* tetragonal LaCu8Al4 in #139: DFT (r2SCAN) per-atom electron population of the occupied Al(3p) states 2.7, centre of gravity of the occupied Al 3p states with respect to the Fermi energy -3.65 eV